r²SCAN predicts that Al2 Co1 Cu1 Ir2 Ti2 (space group No. 115) (parallel spins) has a net magnetic moment μ of 0.2 μB/atom.

MS-PBEl predicts that CrMoSi2C4 (space group P3m1) (on the lattice of NbMoSi2C4) has a net magnetic moment μ of 0.2 μB/atom.

r²SCAN predicts that Mg1 Mn1 Rh2 (space group No. 225) (in the unit cell of MgTaRh2) has a net magnetic moment μ of 1.1 μB/atom.

PBEsol+SOC gives Li1 S2 Sm1 (space group No. 166) a net magnetic moment μ of 1.2 μB/atom.